Simulation summary

Within rev-vdW-DF2, Ir(acac)(CO)2 adsorbed on Ir(211) precovered with 7.7 CO per nm² (1.82 nm² cell, acac: acetylacetonate) (remark: an adsorbed state may be short-lived; it may split as it lands) is found to have a net adsorbate charge (Bader partitioning of the electron density) of 0.01 e, an adsorption-induced work function change of -0.68 eV and a highest harmonic vibrational frequency of the adsorbate of 3067 1/cm.
O2 adsorbed on bare 4H-SiC(11-20) (coverage 0.93 per nm², intact) was studied in r2SCAN+rVV10, where its Bader net charge on the adsorbed molecule or its fragments equals -1.38 e, its E_vac(after adsorption) − E_vac(before adsorption) equals 0.25 eV and its adsorbate spin magnetic moment from Hirshfeld partitioning (absolute value) equals 0.00 μB.
atomic C adsorbed on Al-terminated RuAl(100) precovered with 11.2 CO per nm² (1.07 nm² cell) was studied in rev-vdW-DF2 (remark: an adsorbed state may be short-lived), where its net adsorbate charge (Bader partitioning of the electron density) equals -1.44 e, its adsorption-induced work function change equals -0.05 eV and its highest harmonic vibrational frequency of the adsorbate equals 726 1/cm.
CpM(cyclo[CCH₂CH₂CHCHCH₂CH₂CH]) with M = Rh on Rh(100) was studied in rev-vdW-DF2 (remark: an adsorbate's ring lies on the surface, and has nearly left its metal), where its net adsorbate charge (Bader partitioning of the electron density) equals -0.23 e, its ΔΦ_ads at an area of 1.82 nm² per adsorbate equals -1.09 eV and its highest harmonic vibrational frequency of the adsorbate equals 3094 1/cm.